When AuPSn2O6 (Pmm2) is calculated with WC (remark: doubtful: the gap is so narrow that the bands may be crossed or inverted), the calculated smallest direct gap is 0.198 eV.

We ran DFT (PBE) on tetragonal tungsten trioxide (P4/nmm) and found that its calculated smallest direct gap is 0.444 eV. Measurements on WO3 (P21/c) find a smallest direct gap of 3.5 eV (direct optical gap, photoelectrochemical).

We ran PBE+D2 on a sheet of ZrMo2O8 (+2% biaxial strain in its plane) and found that its calculated smallest direct gap is 3.351 eV.

When alpha-germanium nitride (at 16 GPa) is calculated with DFT (PBEsol), the calculated smallest direct gap is 2.975 eV.

We ran hybrid DFT (HSE06) on SnSiO4 (Cmmm) and found that its calculated smallest direct gap is 3.663 eV.

When In5Al3N8 (C2/m) is calculated with DFT (PBEsol), the calculated smallest direct gap is 1.307 eV.

We ran DFT (PBEsol) on Li₂Cu₂TiS₄ (lithium copper titanium sulfide) (I4̄2m) and found that its calculated smallest direct gap is 1.510 eV.

We ran hybrid DFT (HSE06) on Sc₂Al₃BN₆ (P3m1) and found that its calculated smallest direct gap is 3.661 eV.

We ran HSE06@PBE on ordered Ge₂.₅Si₀.₅N₄ (F4̄3m) (+1.5% uniaxial strain along [111]) and found that its calculated smallest direct gap is 3.071 eV.

We ran DFT (PBE) on LiCd5O3F5 (R3m) (-0.5% biaxial strain in the (0001) plane) and found that its calculated smallest direct gap is 0.929 eV.

When BiSbO₄ (bismuth antimonate) (Cmmm) is calculated with WC, the calculated smallest direct gap is 1.959 eV.

When a sheet of Sn2S3Se is calculated with DFT (r2SCAN), the calculated smallest direct gap is 1.542 eV.

When SnGa4Se7 (Pc) (+1% uniaxial strain along [001], other dimensions held) is calculated with HSE06@PBE, the calculated smallest direct gap is 2.580 eV. Experiment gives unstrained SnGa4Se7 (monoclinic, Pc) a band gap of 2.55 eV (single crystal).

We ran GW (G0W0 from PBEsol) on CaCdF4 (P4/mmm) and found that its calculated smallest direct gap is 7.169 eV.

When PbZnSSe (R3m) is calculated with mBJ, the calculated smallest direct gap is 1.602 eV.

We ran r2SCAN+rVV10 on Na2Cu4S3 (C2/m) (+1.2% biaxial strain in the (010) plane) (remark: doubtful: the gap is so narrow that the bands may be crossed or inverted) and found that its calculated smallest direct gap is 0.015 eV.

We ran DFT-LDA on ilmenite-type cadmium metastannate and found that its calculated smallest direct gap is 1.056 eV. As measured, CdSnO3 (R-3) has a band gap of 3.07 eV (ilmenite).

When FeS₂ (iron disulfide) (Pnnm) (on the lattice of FeSe2) is calculated with WC, the calculated smallest direct gap is 0.706 eV.

We ran HSE06@PBE on GeSiO4 (I-4) (+2.25% biaxial strain in the (001) plane) and found that its calculated smallest direct gap is 6.491 eV.

We ran DFT-LDA on Bi₄NO₄Cl (C2/m) and found that its calculated smallest direct gap is 0.450 eV.

We ran hybrid DFT (HSE06) on TiSi₂C₃ (P3m1) (-1.5% biaxial strain in the (0001) plane) and found that its calculated smallest direct gap is 1.812 eV.

When NaLi7O4 (P-43m) is calculated with GW (G0W0 from PBEsol), the calculated smallest direct gap is 6.729 eV.

We ran GFN1-xTB (tight binding) on TiO₂ (titanium dioxide) (P6₂22) (-2% biaxial strain in the (10-10) plane) and found that its calculated smallest direct gap is 3.245 eV. When unstrained TiO2 (anatase, I41/amd) is measured, the smallest direct gap is 3.5 eV.

We ran DFT (PBE) on Ba₂TiSnO₆ (barium titanium tin oxide) (Pmm2) (+1.6% uniaxial strain along [001], other dimensions held) and found that its calculated smallest direct gap is 2.099 eV.

When SrMgSe2 (R-3m) (+1.5% biaxial strain in the (0001) plane, other dimensions held) is calculated with HSE06@PBE, the calculated smallest direct gap is 3.088 eV.

We ran DFT (PBE) on a two-dimensional crystal of MoSe₂ (molybdenum diselenide) and found that its calculated smallest direct gap is 1.583 eV.

We ran GW (G0W0 from PBE) on ordered Ge₀.₂₅Si₀.₇₅ (Pmn2₁) (-1.5% biaxial strain in the (010) plane) and found that its calculated smallest direct gap is 0.809 eV.

When half-Heusler TiPtGe (F4̄3m) (+2.4% uniaxial strain along [001], other dimensions held) is calculated with GW (G0W0 from PBE), the calculated smallest direct gap is 2.001 eV.

We ran DFT (r2SCAN) on TlBiSeTe (R3m) and found that its calculated smallest direct gap is 0.585 eV.

We ran RPBE on TiSiO4 (Cmmm) (-2.25% uniaxial strain along [100]) and found that its calculated smallest direct gap is 1.135 eV.

We ran SCAN on a sheet of WMoTe4 and found that its calculated smallest direct gap is 1.281 eV.

When Li6SbBi (R-3m) (-0.5% biaxial strain in the (0001) plane) is calculated with HSE06@PBE, the calculated smallest direct gap is 1.709 eV.